Calculated properties

1. Y4Ga3AlN8 in Pm: LAK calculated band gap Eg 1.55 eV
2. HfZrC2 in P4/mmm: PBE+SOC near-Fermi-level density of states (DOS, window half-width ≈ 0.2 eV) 0.131 states/eV per atom
3. SrCaH4, (010) surface slab, about 14 Å thick (on the ordered crystal's own axes), with Br for the outermost H: HSE06 calculated band gap Eg 4.23 eV
4. Li2Ga2Se3S in Cm: PBEsol average volume per atom 22.2 Å³ per atom
5. TiCu2Al in P4mm: PBE (remark: without LO-TO splitting) top zone-centre optical mode 299 cm-1
6. Hg2SSe in P3m1: PET-MAD-S 1.6 (machine-learned potential) ΔEf -0.23 eV atom⁻¹
7. Sr2HfTiO6 in I4/m: PBEsol a-axis length 5.599 Å, lattice parameter c 8.050 Å
8. SnPb2CGe2 in I-4m2, (100) face, 6.2 Å film: PBEsol work function 4.12 eV